| Formula | Space group | Method | Mean distance from the P site to its 8 nearest neighbours [Å] |
|---|---|---|---|
| GaInP2 | C2/m | DFT (PBE) | 2.898 |